Formula, Symmetry, Case, Functional, Result
hexagonal Nb5Si3, -, "Pt-for-Si substitution (PtSi), 8.33% Pt substitution", GGA-PBEsol, electronic density of states near the Fermi level (within about 0.4 eV) 0.694 states/eV per atom
Mg-Ti-Rh-In compound Mg2TiRh4In, "P4/mmm, #123", "Sn-for-In substitution (SnIn), sublattice concentration 1/4", HSE03, electronic density of states near the Fermi level (within about 0.4 eV) 0.203 states/eV per atom
ZrTe, P-6m2, "W substituting for Zr, 1 in 18", LDA, electronic density of states near the Fermi level (within about 0.4 eV) 0.422 states/eV per atom
Ga3N2P, "I-4m2, #119", "neutral Ga vacancy (VGa) (next to 4 N), 30-atom host supercell", GGA-PBEsol, electronic density of states near the Fermi level (within about 0.4 eV) 0.248 states/eV per atom
Cu-Sn compound Cu2Sn, "P4/nmm, #129", "In-for-Sn substitution (InSn), sublattice concentration 1/8", GGA-PBEsol, electronic density of states near the Fermi level (within about 0.4 eV) 0.316 states/eV per atom
Co-In compound CoIn5, "I4/mcm, #140", "Cu-for-Co substitution (CuCo), sublattice concentration 1/4", r²SCAN, electronic density of states near the Fermi level (within about 0.4 eV) 0.439 states/eV per atom
tantalum boride (Ta3B2), "P4/mbm, #127", "Se-for-B substitution (SeB), sublattice concentration 1/12", HLE17, electronic density of states near the Fermi level (within about 0.4 eV) 0.278 states/eV per atom
Ni-Cu-Al compound Ni3CuAl4, "Im-3m, #229", "Cd-for-Al substitution (CdAl), sublattice concentration 1/16", LDA, electronic density of states near the Fermi level (within about 0.4 eV) 0.361 states/eV per atom
vanadium carbide (V4C3), "Cmmm, #65", "neutral C vacancy (Vac_{C}) (site 1 of 2), 28-atom host supercell", WC, electronic density of states near the Fermi level (within about 0.4 eV) 0.662 states/eV per atom
Yb-Au-Pb compound Yb2Au2Pb, "P4/mbm, #127", -, HSE, electronic density of states near the Fermi level (within about 0.4 eV) 0.384 states/eV per atom
Sr-Ca-Zn compound SrCa5Zn6, "C2/m, #12", "neutral Ca vacancy (VCa) (site 3 of 3), 36-atom host supercell", r²SCAN, electronic density of states near the Fermi level (within about 0.4 eV) 0.703 states/eV per atom
LaCuIn, P31m, "Ga substituting for In, 1 in 9", HSE, electronic density of states near the Fermi level (within about 0.4 eV) 0.514 states/eV per atom
GeMoSi, "I4mm, #107", -, optB88-vdW, electronic density of states near the Fermi level (within about 0.4 eV) 0.169 states/eV per atom
Sb3SeZr5, "P63/mcm, #193", -, r2SCAN+rVV10+SOC, electronic density of states near the Fermi level (within about 0.4 eV) 0.556 states/eV per atom
Hf-Ru-Zn compound Hf5Ru4Zn, "P4/mmm, #123", -, r²SCAN, electronic density of states near the Fermi level (within about 0.4 eV) 0.283 states/eV per atom
C15 Laves phase TaV2, -, "Mn-for-vanadium substitution (Mn_{V}), sublattice concentration 1/16", WC, electronic density of states near the Fermi level (within about 0.4 eV) 1.192 states/eV per atom
Al4Zr2C5, R-3m, "Au substituting for Zr, 1 in 8", AM05, electronic density of states near the Fermi level (within about 0.4 eV) 0.220 states/eV per atom
ScTaFe4, F-43m, "neutral Ta-on-Sc antisite, 24-atom cell", GGA-PBEsol, electronic density of states near the Fermi level (within about 0.4 eV) 1.041 states/eV per atom; spin polarisation near the Fermi level -12.33 %; net magnetic moment of the simulation cell (spin only) 23.63 Bohr magnetons; largest single-site spin moment (m_max) 1.721 Bohr magnetons
Y-Rh-Sn compound Y2Rh3Sn5, "Cmc21, #36", "Cd-for-Sn substitution (CdSn) (site 2 of 5), 10% Cd substitution", HSE, electronic density of states near the Fermi level (within about 0.4 eV) 0.391 states/eV per atom
C2Hf4SeSn, "P-6m2, #187", "Cl-for-Se substitution (ClSe), sublattice concentration 1/4", HSE, electronic density of states near the Fermi level (within about 0.4 eV) 0.253 states/eV per atom
Rh-Ga compound Rh2Ga5, "P-1, #2", "neutral Ga vacancy (VGa) (9-fold site), 28-atom host supercell", mBEEF, electronic density of states near the Fermi level (within about 0.4 eV) 0.279 states/eV per atom
Al2IrNi2RhTi2, "P-4m2, #115", "neutral Al vacancy (VAl), 32-atom host supercell", r2SCAN+rVV10, electronic density of states near the Fermi level (within about 0.4 eV) 0.713 states/eV per atom
BaCu2InSSe3, "Cm, #8", -, r²SCAN, electronic density of states near the Fermi level (within about 0.4 eV) 0.328 states/eV per atom; mixing enthalpy with respect to I-42m BaCu2InS4 and I-42m BaCu2InSe4 4.131 meV/atom
niobium tungsten silicide (Nb2WSi6), "C222, #21", "Al-for-Si substitution (AlSi) (next to 2 Nb, 9 Si and 3 W), 16.7% Al substitution", LDA (VWN), electronic density of states near the Fermi level (within about 0.4 eV) 0.329 states/eV per atom
CoPd8, I4/mmm, -, GGA-PBEsol, electronic density of states near the Fermi level (within about 0.4 eV) 1.373 states/eV per atom; spin polarisation near the Fermi level -37.16 %; largest single-site spin moment (m_max) 2.201 Bohr magnetons
W2NCl8, P-1, "C substituting for N, 1 in 4", r2SCAN+rVV10, electronic density of states near the Fermi level (within about 0.4 eV) 0.420 states/eV per atom
Se3TeTiZr, "Pm, #6", "Sb-for-Te substitution (SbTe) (next to 2 Ti and 1 Zr), sublattice concentration 1/4", r²SCAN, electronic density of states near the Fermi level (within about 0.4 eV) 0.308 states/eV per atom
MoCuAl2, P4/mmm, -, GGA-PBEsol, electronic density of states near the Fermi level (within about 0.4 eV) 0.580 states/eV per atom; largest single-site spin moment (m_max) 0.000 Bohr magnetons
calcium nickel silver carbide (Ca2NiAgC), "P4/mmm, #123", -, LDA, electronic density of states near the Fermi level (within about 0.4 eV) 0.398 states/eV per atom
La6AsP2Se3, C2/m, -, r²SCAN, electronic density of states near the Fermi level (within about 0.4 eV) 0.387 states/eV per atom
La-Ga-Al compound La5GaAl2, "I4/mcm, #140", -, r2SCAN+SOC, electronic density of states near the Fermi level (within about 0.4 eV) 0.963 states/eV per atom
Ni-Cu compound NiCu3, "I4/mmm, #139", "neutral Cu on the Ni site (CuNi), 32-atom host supercell", vdW-DF2, electronic density of states near the Fermi level (within about 0.4 eV) 0.477 states/eV per atom